First-principles data

With GGA-PBEsol, we obtain for a neutral missing In atom (site 2 of 2) in ordered MgIn0.8Ga0.2 in P4/mmm, #123 (40-atom cell) (remark: doubtful) a DOS near EF (about ±0.4 eV) of 0.390 states/eV per atom. With LAK, we obtain for Cr3Si-type Mo3Al a DOS near EF (about ±0.4 eV) of 0.406 states/eV per atom. Calculations on RuCo3Si8 in Fmmm, #69 with GGA-PBEsol yield a DOS near EF (about ±0.4 eV) of 0.440 states/eV per atom. Calculations on TaNbMnRu3 in I4/mmm, #139 with PBEsol+SOC yield a DOS near EF (about ±0.4 eV) of 0.716 states/eV per atom, a largest local spin magnetic moment μ_spin of 3.544 μ_B, a highest atom-resolved orbital moment mL in absolute value of 0.027 μ_B and a mixing enthalpy with respect to P4/mmm Ta2MnRu3 and P4/mmm Nb2MnRu3 of -0.089 meV per atom. Calculations on V6CrRu5 in Immm, #71 with HSE yield a DOS near EF (about ±0.4 eV) of 0.788 states/eV per atom. With WC, we obtain for a neutral missing Sb atom in Ag6SnSb in P4/mmm, #123 (32-atom cell) a DOS near EF (about ±0.4 eV) of 0.297 states/eV per atom. Calculations on an In dopant on a Ga site (5-fold site) in LaGa6 in P4/nbm, #125 (1 in 24) with GGA-PBEsol yield a DOS near EF (about ±0.4 eV) of 0.249 states/eV per atom. With DFT-LDA, we obtain for a Ge dopant on a Sn site in Pd5SnP in P4/mmm, #123 (1 in 4) a DOS near EF (about ±0.4 eV) of 0.413 states/eV per atom. Calculations on a neutral Zn interstitial in Mg3Y3Ir2Zn in P31m, #157 (27-atom cell) with MS-PBEl yield a DOS near EF (about ±0.4 eV) of 0.615 states/eV per atom. With HSE, we obtain for neutral antisite Si on the Mo sublattice in Ta3MoSi2C6 in P3m1, #156 (48-atom cell) a DOS near EF (about ±0.4 eV) of 0.266 states/eV per atom. With GGA-PBEsol, we obtain for a neutral missing N atom in MgHf4InN2 in P-6m2, #187 (32-atom cell) a DOS near EF (about ±0.4 eV) of 0.527 states/eV per atom. With DFT-LDA, we obtain for Zr3CoAl3Sn2 in P31m, #157 a DOS near EF (about ±0.4 eV) of 0.601 states/eV per atom, an electron spin polarization in an energy window around EF of -2.09 % and a largest local spin magnetic moment μ_spin of 0.613 μ_B. Calculations on a neutral missing Cl atom in TcF2Cl2 in Cmmm, #65 (30-atom cell) with rev-vdW-DF2 yield a DOS near EF (about ±0.4 eV) of 0.900 states/eV per atom. Calculations on Hf2InN in P63/mmc, #194 with GGA-PBEsol yield a DOS near EF (about ±0.4 eV) of 0.342 states/eV per atom. Calculations on a Ga dopant on an Al site in Y3ZnAl2 in P4/mmm, #123 (1 in 8) with WC yield a DOS near EF (about ±0.4 eV) of 0.605 states/eV per atom. Calculations on neutral antisite Al on the La sublattice in La2Pd4Al3Si in P-4m2, #115 (30-atom cell) with GGA-PBEsol yield a DOS near EF (about ±0.4 eV) of 0.583 states/eV per atom. With GGA-PBEsol, we obtain for Fe5Co3B4 in Cm, #8 a DOS near EF (about ±0.4 eV) of 0.838 states/eV per atom, an electron spin polarization in an energy window around EF of -22.22 % and a largest local spin magnetic moment μ_spin of 1.986 μ_B. With HISS, we obtain for neutral antisite Ge on the Si sublattice in Sn3Ge7Si2 in C2, #5 (36-atom cell) a DOS near EF (about ±0.4 eV) of 0.010 states/eV per atom. With r2SCAN+D3(BJ), we obtain for Ti3Se5Te in P31m, #157 a DOS near EF (about ±0.4 eV) of 0.347 states/eV per atom. With HSE03, we obtain for ZrV6Sn4 in C2/m a DOS near EF (about ±0.4 eV) of 0.396 states/eV per atom. With GGA-PBEsol, we obtain for C substituting for N (site 3 of 4) in NbW3Al2N6 in R3 (16.7% C) a DOS near EF (about ±0.4 eV) of 0.379 states/eV per atom. With DFT-LDA, we obtain for In substituting for Sn (site 1 of 2) in ZrSn3Se8 in P2/m (1 in 9) a DOS near EF (about ±0.4 eV) of 0.425 states/eV per atom. With vdW-DF-cx, we obtain for TiSnNbS6 in Cm, #8 a DOS near EF (about ±0.4 eV) of 0.358 states/eV per atom. Calculations on a neutral missing Sb atom in La4SbSe2S in Imma, #74 (32-atom cell) with r²SCAN yield a DOS near EF (about ±0.4 eV) of 0.559 states/eV per atom. With GGA-PBEsol, we obtain for Nb substituting for Al in Co2AlSi2 in P-3m1 (1 in 6) a DOS near EF (about ±0.4 eV) of 0.307 states/eV per atom. With HSE, we obtain for neutral antisite Ru on the Bi sublattice in Sc6RuBi2 in P-62m, #189 (27-atom cell) a DOS near EF (about ±0.4 eV) of 0.639 states/eV per atom. Calculations on a Ga dopant on an Al site in B8 AlAs (1 in 24) with AM05 yield a DOS near EF (about ±0.4 eV) of 0.243 states/eV per atom. Calculations on Sr2Pt2SiGe5 in Amm2, #38 with r²SCAN yield a DOS near EF (about ±0.4 eV) of 0.310 states/eV per atom. Calculations on a neutral Ge-on-P antisite in La6GeP2Te3 in P-1 (36-atom cell) with r²SCAN yield a DOS near EF (about ±0.4 eV) of 0.344 states/eV per atom. Calculations on La3Rh2 in R-3, #148 with N12-SX yield a DOS near EF (about ±0.4 eV) of 0.620 states/eV per atom. With HSE, we obtain for an Ag dopant on an Au site (next to 6 Au and 4 Pt) in CaPt4Au8 in C2/m, #12 (1 in 16) a DOS near EF (about ±0.4 eV) of 0.327 states/eV per atom. With r2SCAN-L, we obtain for a Cu dopant on a Ni site (site 1 of 2) in δ-Ni2Si (1 in 16) a DOS near EF (about ±0.4 eV) of 0.415 states/eV per atom.